Computed values

HSE06 predicts that a Si dangling bond (backed by two C and one N) with added NH2 near the interface of nitrided SiO2 on 4H-SiC(11-20) (0.7 Å into the 4H-SiC from interface 2) (remark: one site in one model; its depth differs with its charge) has a total spin magnetic moment (q = 0) of 0.00 μB.